CoMgLi₂N₂ (R3m) by PBEsol+SOC (remark: not the ground state) -> density of states within about 0.2 eV of the Fermi level 0.410 states/eV per atom, largest spin moment on one atom 1.666 μB, largest orbital moment on one atom, in size 0.051 μB
Ta3Ni4 (I4/mmm), +1.6% biaxial strain in the (110) plane by DFT (r2SCAN) -> density of states within about 0.2 eV of the Fermi level 0.466 states/eV per atom, energy relative to the unstrained cell 9.058 meV/atom, mean in-plane stress, positive in tension 6.378 GPa
AgHfGe₂ (P4/nmm) by DFT (r2SCAN) -> density of states within about 0.2 eV of the Fermi level 0.383 states/eV per atom, shear modulus (Hill average) 63.24 GPa, Young's modulus (Hill average) 161.2 GPa, elastic constant C11 197.8 GPa, elastic constant C12 104.4 GPa, elastic constant C13 80.80 GPa
ordered ZrTa₀.₅Nb₀.₅Ge (Immm), -1.2% biaxial strain in the (001) plane by DFT-PBEsol (remark: doubtful: the average over energy may be far from the value at the Fermi level itself, and can even change the other way) -> density of states within about 0.2 eV of the Fermi level 0.454 states/eV per atom